DFT results

HISS predicts that Cl on O's site in amorphous In-Ga-Zn oxide (In:Ga:Zn = 2:1:1) (at an O site originally bonded to Ga at 1.83 Å, Ga at 1.84 Å, Zn at 2.03 Å) (remark: a learned potential made the glass; not checked against measurements; one site in one model) has a reaction energy of filling the O vacancy (negative if favourable) (from ½Cl2, charge 0 when empty and +1 when filled, Fermi level at the conduction band minimum) of -1.69 eV and a reaction energy of filling the O vacancy (negative if favourable) (from ½Cl2, charge +2 when empty and +1 when filled, Fermi level at the conduction band minimum) of -1.54 eV.

r2SCAN meta-GGA predicts that Cl on O's site in amorphous Ga-Zn oxide (Ga:Zn = 1:5) (at an O site originally bonded to Zn at 1.82 Å, Zn at 2.05 Å, Zn at 2.12 Å, Zn at 2.18 Å) (remark: a learned potential made the glass; not checked against measurements; one site in one model; includes a lasting rearrangement of the glass) has a reaction energy of filling the O vacancy (negative if favourable) (from ½Cl2, charge 0 when empty and +1 when filled, Fermi level at the conduction band minimum) of -3.28 eV and a reaction energy of filling the O vacancy (negative if favourable) (from ½Cl2, charge +2 when empty and +1 when filled, Fermi level at the conduction band minimum) of -3.22 eV.